[r2SCAN] orthorhombic MnFeGe [Pmmn]: DOS within ~0.2 eV of EF = 0.460 states/eV per atom, spin polarisation in the vicinity of the Fermi level = -38.31 %, highest spin moment of any atom = 3.358 μB
[r²SCAN+SOC] TiSn2TaS8, neutral missing S atom (V_S) (next to 1 Sn and 2 Ta) in a sheet, 36-atom cell (remark: doubtful): work function φ = 5.49 eV
[r²SCAN+rVV10] trigonal Ti2MnTe6 [P-3m1], neutral antisite Mn on the Ti sublattice (Mn_Ti), 36-atom cell: DOS within ~0.4 eV of EF = 0.432 states/eV per atom, spin polarisation in the vicinity of the Fermi level = 40.24 %, net μ_spin per cell = 16.18 μB, highest spin moment of any atom = 3.850 μB
[r2SCAN] RhCo, film, in (110) orientation,, about 9 Å thick ({100} on the underlying cubic axes), with Ni for the outermost Co: magnetization M = 1.34 μB per atom
[HSE06] rock-salt zinc oxide [Fm-3m], Ca-for-Zn substitution (Ca_Zn), 1 in 27 (remark: doubtful: it includes the strain energy of another functional's geometry): energy of substitution = -2.83 eV
[HSE06] LaIr2Al2, film, in (100) orientation,, about 8 Å thick (on the ordered crystal's own axes), with In for the outermost Al: DOS within ~0.2 eV of EF = 0.363 states/eV per atom
[optB88-vdW] β-RhBi2, neutral interstitial O atom (O_i), 24-atom cell, Bi-rich (remark: doubtful: it includes the strain energy of another functional's geometry): defect formation enthalpy ΔHf = -0.90 eV
[HSEsol] triclinic iridium ditelluride, As-for-Te substitution (As_Te) (site 3 of 5), 1 in 30: DOS within ~0.4 eV of EF = 0.331 states/eV per atom